DFT results

With r2SCAN meta-GGA, we obtain for PtRb2F4 (P4/mmm, #123) a zz component of the Rb electric-field-gradient tensor in its principal axis system of 2.18 ×10²¹ V/m², an asymmetry parameter η of the Rb EFG tensor of 0.13, an absolute value of the nuclear quadrupole coupling constant of rubidium of 7.04 MHz, a frequency of the uppermost Rb NQR line of 3.53 MHz, a zz component of the F electric-field-gradient tensor in its principal axis system of 16.2 ×10²¹ V/m² and an asymmetry parameter η of the F EFG tensor of 0.01.
With r2SCAN shifted to the HSE06 gap, we obtain for Nb2Ca4O9 (P-1, #2) a direct absorption onset at α = 1 μm⁻¹ of 4.74 eV, a theoretical E_onset − Eg of 0.67 eV, a direct absorption onset at α = 10 μm⁻¹ of 5.16 eV, an α_dir(589 nm) of 0.00 per μm and a limiting efficiency of a 0.5-micrometre-thick solar cell based on the direct absorption spectrum of 0.0 %.
Calculations on MAX-phase GaTi2C with r2SCAN meta-GGA yield a L* (CIELAB colour) of 76, a CIELAB a* of -1, a b* of 3 and a CIELAB chroma C* of 3.
Calculations on Mg30AlVO32 (P4/mmm) with r2SCAN+U yield a bulk modulus divided by modulus of rigidity of 1.29, a P-wave velocity VP of 9.57 km s⁻¹, a transverse sound velocity of 5.90 km s⁻¹, a Debye-averaged speed of sound of 6.51 km s⁻¹, a Debye characteristic temperature of 920 K and a minimum lattice thermal conductivity κ_min of 2.7 W/(m·K).
Calculations on Sn2MnTi6 (P-62m, #189) with r2SCAN meta-GGA yield a dNN(Ti–Mn) of 2.44 Å and a dNN(Ti–Sn) of 2.88 Å.
Calculations on β-CoCsO2 with r2SCAN+U (remark: elastically unstable) yield an elastic constant C11 of 107 GPa, an elastic constant C12 of 20.9 GPa, an elastic constant C13 of 27.8 GPa, an elastic constant C22 of 48.6 GPa, an elastic constant C23 of 24.9 GPa and an elastic constant C33 of 66.2 GPa.
Calculations on AlLaTe3 (Pnma, #62) with r2SCAN+rVV10 yield a 5d orbital population per La atom (occupied states) of 1.9, a 4f orbital population per La atom (occupied states) of 0.2, a centre of gravity of the occupied La 4f states with respect to the top of the valence band of -1.49 eV, a 3p orbital population per Al atom (occupied states) of 1.9, a 5s orbital population per Te atom (occupied states) of 1.7 and a centre of gravity of the occupied Te 5s states with respect to the top of the valence band of -10.88 eV.
Calculations on Y4SiTe3 (Cmmm, #65) with r2SCAN+rVV10 yield a theoretical energy band gap of 0.00 eV.